Simulation summary

YbSrSi4N7 [P63mc] was studied in r²SCAN and HSE06, where its low-frequency dielectric constant equals 14.2.

Within r²SCAN and PBEsol+U, Fe2BaS3 [Pm] is found to have a low-frequency dielectric constant of 17.9.